We ran r2SCAN on Ba4InSn3 in Pmm2, #25 (remark: metallic, and in good metals electrons carry most of the heat) and found that its bulk over shear modulus is 1.63, its longitudinal sound speed is 3.17 km/s, its transverse sound speed is 1.84 km/s, its mean sound speed is 2.04 km/s, its Debye temperature is 177 K and its minimum lattice thermal conductivity is 0.32 W/(m K).